CdC₄N₂H₄Cl₂ (#12) by HSE06 hybrid DFT => computed band gap 3.9 eV
Ca₃₂Ti₇RuN₃₂ (#1) by r2SCANh => computed band gap 1.1 eV
Ag2CdGeSe4 (I-4) by DD-r2SCANH with spin-orbit coupling => computed band gap 1.2 eV
Ba7TiTa8O16N8 (Pm) by HSE06 hybrid DFT => computed band gap 0.6 eV
SrCaGe (#62) by r2SCAN meta-GGA => computed band gap 0.8 eV
Au2InBi (Pm) by HSE06 hybrid DFT => computed band gap 0.0 eV
Ba₃MgSi₂O₈ (#15) by HSE06 hybrid DFT => computed band gap 6.6 eV
HfTaAlC (#187) by DFT-LDA => computed band gap 0.0 eV
Ag2ZnSnSeS3 (Cm) by HSE06 hybrid DFT => computed band gap 1.1 eV
Lu₄Hf₃O₁₂ (#2) by HSE06 hybrid DFT => computed band gap 6.2 eV
Tb₁₈Os₃₅InSi₃₆ (#5) by r2SCAN meta-GGA (remark: 4f levels left out) => computed band gap 0.0 eV
Zn₂AlO₂N (#36) by DD-RSH-CAM with spin-orbit coupling => computed band gap 4.5 eV